First-principles data

[HSE06] PbSi2Ge3 (P3m1): V/N = 24.3 Å3/atom
[r2SCAN] Zr2VZn (P4/mmm): ρλ figure of merit for basal-plane transport = 7.868 10⁻¹⁶ Ω m², ρλ along the c-axis = 12.86 10⁻¹⁶ Ω m²
[r²SCAN+rVV10] PbGeTe3 (P-31m): ρ = 6.738 g/cm³, mean NN distance = 2.678 Å, cell length a = 7.290 Å, c-axis length = 7.096 Å, average bond length from Pb to its 6 closest atoms = 3.182 Å
[r2SCAN] Zr2Ti2BiSb (I4mm): theoretical energy band gap = 0.00 eV
[LDA] LaTi2PdRh (Fmm2) (remark: doubtful: it includes the strain energy of another functional's geometry): alloy formation enthalpy from the I4/mmm parent compounds LaTi2Rh2 and LaTi2Pd2 = -15.96 meV atom⁻¹
[HSE06] Sc3GaO (Pm-3m): density of states within about 0.4 eV of the Fermi energy = 0.516 states/eV per atom
[rev-vdW-DF2] Hf3S3Se2Te (P3m1), +1.5% biaxial strain in the (0001) plane: theoretical energy band gap = 0.00 eV
[ωB97X] Mg2Al2Te4Se (P-3m1), +0.5% uniaxial strain along [1-100]: theoretical minimum direct band gap = 6.086 eV
[r²SCAN+SOC] Ti4PdAg (Cmmm): density of states within about 0.2 eV of the Fermi energy = 0.520 states/eV per atom
[PBEsol] BaAuGaSn2 (I4mm) (remark: without LO-TO splitting): top zone-centre optical mode = 194 cm^-1
[PBEsol+U] Cu2GaAlO4 (Pnnm): theoretical minimum direct band gap = 1.808 eV
[r2SCAN] K3Sc3Se2STe3 (Cm), +1.6% [100] uniaxial strain, lateral dimensions fixed (remark: without LO-TO splitting): top zone-centre optical mode = 268 cm^-1
[HSE06] In3NAsSb (P3m1): density of states within about 0.2 eV of the Fermi energy = 0.142 states/eV per atom
[HSE06] CaYIr3Rh (R3m): theoretical energy band gap = 0.00 eV
[rVV10] InAlPAs (Pmm2), +3% equibiaxial strain in (001), other strain components zero: theoretical energy band gap = 0.37 eV
[r2SCAN] Ag2ZnSn (I-4m2): V/N = 18.5 Å3/atom
[PET-MAD-S 1.6 (machine-learned potential)] PbZn3S2Se2 (Pm): lowest zone-center optical phonon frequency (negative if imaginary) = 36.83 cm^-1
[PBEsol] MgLaAgP2 (P3m1), constrained to the MgLaAuP2 lattice: lowest zone-center optical phonon frequency (negative if imaginary) = 96.20 cm^-1
[HSE06] Hg2BeSeTe2 (Imm2), at a pressure of 3 GPa: theoretical minimum direct band gap = 0.723 eV
[HSE06] Ni2GaAl (Fm-3m): density of states within about 0.2 eV of the Fermi energy = 0.297 states/eV per atom, average vF = 10.11 10⁵ m/s
[r2SCAN] InBSb2 (P-4m2), ε_[100] = +1%, uniaxial: c-axis length = 12.22 Å, ρ = 5.907 g/cm³, mean NN distance = 2.525 Å, min. B–1NN distance = 2.382 Å, distance from B to its farthest first-shell neighbor = 2.404 Å, mean transverse normal strain = -0.266 %
[r²SCAN+rVV10+SOC] IrPtCuGa (F-43m): V/N = 13.4 Å3/atom
[HSE06] YMnCo4 (F-43m): net spin moment = 1.75 μ_B/atom
[MACE-MPA-0 (machine-learned potential)] Ga2AlP2Sb (Imm2) (remark: without LO-TO splitting): top zone-centre optical mode = 404 cm^-1